Computed values

When the point defect Y(Ge) in argutite (GeO2) (charge +1, spin 1, about C2v symmetry, nucleus: Ge with 6 O at 1.83 to 1.98 Å, 1.98 Å from the atom with the most spin, mean of 2 alike) is calculated with DD-PBE0 on HSE06 geometries, the quadrupole coupling eQVzz/h of ⁷³Ge is 19.1 MHz and the net spin on the atom (in its Voronoi cell) is -0.008 electrons.